Simulation summary

1. La2AsBi [R-3m, rhombohedral], Sn replacing Bi, 1/7 substitution: PBEsol near-Fermi-level density of states (DOS, window half-width ≈ 0.4 eV) 0.363 states/eV per atom
2. Nb4Mo3Ru2 [P-3m1], (0001) surface, 8.2 Å film: r²SCAN near-Fermi-level density of states (DOS, window half-width ≈ 0.2 eV) 0.922 states/eV per atom
3. ZrTiN(001) surface [C2/m, monoclinic], film 4.9 angstroms in thickness: HSE06 (remark: doubtful: the average over energy may be far from the value at the Fermi level itself, and can even change the other way) near-Fermi-level density of states (DOS, window half-width ≈ 0.2 eV) 0.369 states/eV per atom
4. Zr4PdAu(110) surface [P4/mmm, tetragonal], film 7.0 angstroms in thickness: vdW-DF3-opt2 E_vac − EF 4.01 eV